{"formula": "fluorinated wurtzite ZnO(0001), with 5.6 bridging F per nm²", "case": "band of the symmetric Zn-F stretch of F bonded to three Zn (6 modes per cell), 1.1 nm² supercell", "xc": "DFT (PBEsol)", "remark": "such values missed their lab check in r2SCAN+rVV10; the slab has an unscreened polarization field; less sure, as it couples to atoms that were held", "intensity-weighted average harmonic wavenumber [cm⁻¹]": 355}
{"formula": "bare Ru(0001)", "case": "band of the skeletal bend at B bonded to two F and Ru (mixed with the Ru-F stretch of F bonded to B and Ru; the higher in wavenumber of 2 such; one mode per cell) at the reacting site before the step F* + BF2* → BF3 (earlier: BF3 dissociates at its bond to F), 1.0 nm² cell", "xc": "DFT (PBEsol)", "remark": "such values missed their lab check in r2SCAN+rVV10", "ω_harm [cm⁻¹]": 550}
{"formula": "low-cristobalite SiO2(101) (single-silanol coverage: 4.9 nm⁻²)", "case": "band of the O-H stretch of weakly hydrogen-bonded OH bonded to Si (the higher in wavenumber of 2 such; 2 modes per cell) at the reacting site before the step O-H* + Ru(EtCp)(dmpd) → O-Ru(EtCp)* + Hdmpd (dmpd = 2,4-dimethylpentadienyl), 1.6 nm² supercell", "xc": "DFT (PBEsol)", "remark": "such values missed their lab check in r2SCAN+rVV10", "intensity-weighted average harmonic wavenumber [cm⁻¹]": 3588}
{"formula": "clean Mo(110) surface", "case": "band of the antisymmetric Si-C stretch of CH3 bonded to Mo and Si (one mode per cell) at the reacting site after the step SiHMe3 → SiMe3* + H*, 1.1 nm² supercell", "xc": "r2SCAN+rVV10", "remark": "such values missed their lab check in r2SCAN+rVV10; the product may have lower forms", "ω_harm [cm⁻¹]": 646}
{"formula": "clean Al(111) surface", "case": "band of the rock of CH2 bonded to C and Ru (mixed with the rock of CH3 bonded to C; C-C stretch of CH3 bonded to C; the higher in wavenumber of 2 such; one mode per cell) at the reacting site after the step Ru(dmbd)(CO)3 → Ru(dmbd)(CO)2* + CO* (dmbd = 2,3-dimethylbutadiene), 1.1 nm² supercell", "xc": "r2SCAN+rVV10", "remark": "such values missed their lab check in r2SCAN+rVV10; the product may have lower forms", "ω_harm [cm⁻¹]": 1204}
{"formula": "β-Si3N4(0001) with surface densities of 6.0 nm⁻² for NH2 and 6.0 nm⁻² for NH", "case": "band of the bend of CH bonded to two C and Ru (mixed with the C-C stretch of CH bonded to two C and Ru; the 2nd highest in wavenumber of 4 such; 2 modes per cell) at the reacting site after the step N-H* + RuCp2 → N-Ru(C5H5)* + CpH, 1.5 nm² supercell", "xc": "HSE06-D3(BJ)", "remark": "such values missed their lab check in r2SCAN+rVV10; the product may have lower forms", "intensity-weighted average harmonic wavenumber [cm⁻¹]": 1072}
{"formula": "4H-SiC", "sg": "P63mc, No. 186", "case": "complex of P replacing Si and a Si vacancy defect, 4H polytype, charge -3, Cs symmetry, local vibrational mode: the 2nd highest of 3 found about its light atoms, mostly of atoms other than the defect's P, in a phonon gap", "xc": "RPBE at r2SCAN's lattice", "remark": "its lab check passed, but had no case like this; the defect has a further local mode, which wasn't calculated", "harmonic vibrational wavenumber [cm⁻¹]": 701}
{"formula": "2H-WSe2", "case": "complex of O replacing Se and a W vacancy defect, 2H polytype, at the measured lattice, charge -1, Cs symmetry, local vibrational mode: the 2nd highest of 4, an asymmetric W-O-W stretch", "xc": "DFT (PBEsol)", "remark": "the ground state's spin is unsure", "harmonic vibrational wavenumber [cm⁻¹]": 469}
{"formula": "wurtzite GaN", "sg": "P63mc", "case": "Fe on Ga's site next to interstitial Be, charge +1, Cs symmetry, local vibrational mode: the highest of 7", "xc": "HSE06 at r2SCAN's lattice", "harmonic vibrational wavenumber [cm⁻¹]": 911}
{"formula": "m-HfO2(001), aminated, with bridging NH2 and bridging OH densities of 3.8 and 3.8 per nm² respectively", "case": "band of the O-H stretch of hydrogen-bonded OH bonded to three Hf (one mode per cell) at the reacting site after the step N-H* + HfCl4 → N-HfCl3* + HCl, 1.1 nm² supercell", "xc": "DFT (PBEsol)", "remark": "such values missed their lab check in r2SCAN+rVV10; the product may have lower forms", "ω_harm [cm⁻¹]": 3336}
{"formula": "Cl-passivated Si(111) surface with one Cl bonded to each top-layer Si", "case": "band of the Si-Cl stretch of Cl bonded to Si (one mode per cell), 1.2 nm² supercell", "xc": "rev-vdW-DF2", "ω_harm [cm⁻¹]": 561}
{"formula": "hydroxyl-terminated α-Al2O3(0001) (15.3 μ-OH/nm²)", "case": "band of the symmetric C-H stretch of CH3 bonded to Si (3 modes per cell) at the reacting site before the step O-SiMe3* + TiCl4 → O-TiCl3* + SiMe3Cl (earlier: SiMe3(NMe2) binds at O-H and loses NMe2 as HNMe2), 1.4 nm² supercell", "xc": "rev-vdW-DF2", "remark": "such values missed their lab check in r2SCAN+rVV10", "intensity-weighted average harmonic wavenumber [cm⁻¹]": 2922}
{"formula": "tetragonal SrTiO3", "case": "complex of Mg replacing Ti and a H interstitial, charge -1, Cs symmetry, local vibrational mode: the 2nd highest of 3, a bend or wag of H across its bond to O", "xc": "RPBE at r2SCAN's lattice", "remark": "the perfect host has unstable modes in r2SCAN", "harmonic vibrational wavenumber [cm⁻¹]": 952}
{"formula": "2H-MoS2", "case": "complex of F replacing S and a H interstitial, 2H polytype, at the measured lattice, charge -1, Cs symmetry, local vibrational mode: the 3rd highest of 4", "xc": "HSE06 hybrid DFT", "harmonic vibrational wavenumber [cm⁻¹]": 875}
{"formula": "Si0.5Ge0.5(100) dimer row with OH on Si and H on Ge in every dimer, alternating side to side", "case": "band of the Si-O stretch of OH bonded to Si (mixed with the bend of OH bonded to Si; motion of the slab's own bonds; the higher in wavenumber of 2 such; 3 modes per cell), 1.2 nm² supercell", "xc": "rev-vdW-DF2", "remark": "one random arrangement of the alloy", "intensity-weighted average harmonic wavenumber [cm⁻¹]": 855}
{"formula": "hexagonal La2O3", "sg": "P-3m1, No. 164", "case": "complex of Hf replacing La and an O interstitial, charge -1, C3 but nearly C3v symmetry, local vibrational mode: the 2nd highest of 4, mostly of atoms other than the defect's O", "xc": "RPBE at r2SCAN's lattice", "remark": "its lab check passed, but had no case like this; the structure may be metastable in r2SCAN", "harmonic vibrational wavenumber [cm⁻¹]": 614}
{"formula": "zircon (ZrSiO4)", "case": "complex of P replacing Si and a Si vacancy defect, charge 0, Cs symmetry, local vibrational mode: the 2nd highest of 2", "xc": "RPBE at r2SCAN's lattice", "remark": "its lab check passed, but had no case like this; may lie within the host's longitudinal optical band", "harmonic vibrational wavenumber [cm⁻¹]": 1102}
{"formula": "bare Ir(111)", "case": "band of the scissor of CH2 bonded to two C (2 modes per cell) at the reacting site after the step Ru(EtCp)2 → C14H17Ru* + H* (Ru(EtCp)2 dissociates at a C-H bond of an ethyl's CH3), 1.0 nm² cell", "xc": "DFT (PBEsol)", "remark": "such values missed their lab check in r2SCAN+rVV10; the product may have lower forms", "intensity-weighted average harmonic wavenumber [cm⁻¹]": 1377}
{"formula": "GaAs", "case": "complex of Be replacing Ga and a Li interstitial, charge 0, C3v symmetry, local vibrational mode: the 4th highest of 4", "xc": "r2SCAN meta-GGA", "remark": "may depend on the cell's size and k-points", "harmonic vibrational wavenumber [cm⁻¹]": 325, "ω_harm (⁶Li substituted for ⁷Li at the defect Li) [cm⁻¹]": 344}
{"formula": "diamond-cubic Ge", "sg": "Fd-3m", "case": "B on Ge's site next to interstitial Li, at the measured lattice, charge 0, C3v symmetry, local vibrational mode: the 2nd highest of 4, 2-fold degenerate", "xc": "RPBE", "remark": "may depend on the cell's size and k-points", "harmonic vibrational wavenumber [cm⁻¹]": 500}
{"formula": "amorphous InGaZnO4 with 6.9 OH per nm²", "case": "band of the Ga-O stretch of OH bonded to Ga (the higher in wavenumber of 2 such; one mode per cell) at the reacting site before the step O-H* + O-AlMe2* → (O)2AlMe* + CH4 (earlier: AlMe3 monomer binds at O-H and loses Me as CH4), 1.2 nm² cell", "xc": "r2SCAN+rVV10", "remark": "such values missed their lab check in r2SCAN+rVV10; one small patch, and a learned potential made the glass; noisy force constants", "ω_harm [cm⁻¹]": 669}
{"formula": "clean W(110) surface", "case": "band of the symmetric W-O stretch of O bonded to Mo and two W (mixed with the Mo-O stretch of O bonded to Mo and two W; one mode per cell) at the reacting site before the step MoO2Cl* → MoO2* + Cl* (earlier: MoO2Cl2 dissociates at its bond to Cl), 1.1 nm² supercell", "xc": "r2SCAN+rVV10", "remark": "such values missed their lab check in r2SCAN+rVV10; other bonds also changed, which the equation doesn't show", "ω_harm [cm⁻¹]": 441}
{"formula": "AlAs", "case": "complex of C replacing As and O replacing As, charge 0, Cs symmetry, local vibrational mode: the 12th highest of 12 found about its light atoms, in a phonon gap", "xc": "r2SCAN meta-GGA", "remark": "its lab check passed, but had no case like this; further local modes may be missing", "harmonic vibrational wavenumber [cm⁻¹]": 240, "harmonic wavenumber after ¹⁶O → ¹⁸O isotopic substitution of the defect's oxygen [cm⁻¹]": 238}